Simulation summary

We ran r2SCAN meta-GGA on GaAgSiSe4 [I-4] and found that its mass density is 4.85 g/cm³ and its cohesive energy (E_coh) is 3.46 eV/atom. Experiment gives GaAgSiSe4 (orthorhombic) a density of 5.003 g/cm³ (180 K, calculated from X-ray cell). When Ni3ZnInS2 [R-3m] is calculated with r2SCAN meta-GGA, the mass density is 6.56 g/cm³, the cohesive energy (E_coh) is 3.80 eV/atom and the total density of states (TDOS) at EF is 0.38 per eV per atom.